Calculated properties

When neutral antisite Se on the Te sublattice (SeTe) (site 3 of 6) in Bi4Sb2Se3Te6 in P3m1, #156 (60-atom cell) is calculated with HISS, the theoretical maximum gap around the Fermi energy is 0.693 eV and the theoretical occupied-unoccupied gap is 0.693 eV.
When a Br-on-I substitution (BrI) (5-fold site) in Li2MgI4 in Cmmm, #65 (1 in 16) is calculated with HSE06, the theoretical maximum gap around the Fermi energy is 4.423 eV and the theoretical occupied-unoccupied gap is 4.423 eV.
When neutral antisite Ga on the In sublattice (GaIn) in ordered In0.25Ga0.5Al0.25P in I-4, #82 (40-atom cell) is calculated with DD-r2SCANH, the theoretical maximum gap around the Fermi energy is 2.485 eV and the theoretical occupied-unoccupied gap is 2.485 eV.
When a Cl-on-O substitution (Cl_O) (site 2 of 2) in Y3VO6 in R-3, #148 (1 in 24) is calculated with B1WC (remark: doubtful), the theoretical maximum gap around the Fermi energy is 1.227 eV.